DFT results

NaCl-type SrTe(110) slab, d_slab = 9.5 Å by MACE-MPA-0 (machine-learned potential) → specific surface energy 0.58 J m⁻²
monoclinic Al6FeMo(010) slab [C2/m], d_slab = 5.5 Å by EAM (force field) → specific surface energy 1.17 J m⁻²
monoclinic ordered GeS0.5Te0.5(010) slab [Cm], d_slab = 4.0 Å by r2SCAN (remark: doubtful: it includes the strain energy of another functional's geometry) → specific surface energy 0.19 J m⁻²
θ-Al2O3 [C2/m], (001) surface, 16.4 Å film by SevenNet-0 (machine-learned potential) → specific surface energy 1.32 J m⁻²; vs experimental value: Al2O3 (phase not stated): mean surface energy = 0.905 J/m² (face)
trigonal CrMnTe2(11-20) slab [P-3m1], d_slab = 8.4 Å by PBE → specific surface energy 0.49 J m⁻²
C40 Si2V(0001) slab, d_slab = 8.4 Å by CHGNet 0.3.0 (machine-learned potential) → specific surface energy 0.83 J m⁻²
trigonal ordered Mg0.5Zn0.5O(11-20) slab [P3m1], d_slab = 6.5 Å by PBEsol → specific surface energy 1.22 J m⁻²
rhombohedral AlAsInP(11-20) slab [R3m], d_slab = 8.2 Å by RPBE+D3 (remark: doubtful: it includes the strain energy of another functional's geometry) → specific surface energy 0.66 J m⁻²
tetragonal C2Ca(001) slab [I4/mmm], d_slab = 15.8 Å by SCAN (remark: doubtful: it includes the strain energy of another functional's geometry) → specific surface energy 0.72 J m⁻²
aragonite-type CO3Sr(010) slab, d_slab = 10.3 Å by SevenNet-0 (machine-learned potential) → specific surface energy 0.80 J m⁻²
rhombohedral ordered Hg0.5Cd0.5(11-20) slab [R-3m], d_slab = 3.5 Å by SevenNet-0 (machine-learned potential) → specific surface energy 0.24 J m⁻²
monoclinic Al6As3P2Sb(010) slab [Cm], d_slab = 12.1 Å by PBE (remark: doubtful: it includes the strain energy of another functional's geometry) → specific surface energy 0.85 J m⁻²
rhombohedral PtTe(11-20) slab [R-3m], d_slab = 7.9 Å by PET-MAD-S 1.6 (machine-learned potential) → specific surface energy 0.88 J m⁻²
AlO3Sc perovskite(001) slab, d_slab = 7.4 Å by MACE-MPA-0 (machine-learned potential) → specific surface energy 1.59 J m⁻²
NaNO2 [Imm2], (010) surface, 10.8 Å film by MS2 (remark: doubtful: it includes the strain energy of another functional's geometry) → specific surface energy 0.40 J m⁻²
trigonal CN2Zr3(10-10) slab [P-3m1], d_slab = 11.3 Å by PBE (remark: doubtful: it includes the strain energy of another functional's geometry) → specific surface energy 2.69 J m⁻²